Simulation summary

amorphous InGaZnO4 generated with a cooling rate of 270 K/ps, Ga atom (bonded to 5 O; to 4 O without the defect; 3.10 Å from the defect) at interstitial H (charge -1; as a hydroxyl; nearest metals Ga at 2.3 Å, Ga at 2.6 Å, In at 2.9 Å, Ga at 2.9 Å and Zn at 3.0 Å) | DFT-r2SCAN (remark: such values missed their lab check; a learned potential made the glass; metals trap two of the electrons, and in HSE06 such forms are almost never as stable as charge +1; includes a lasting rearrangement of the glass) | C_Q (e²qQ/h) of ⁷¹Ga -26.6 MHz | EFG asymmetry parameter η 0.37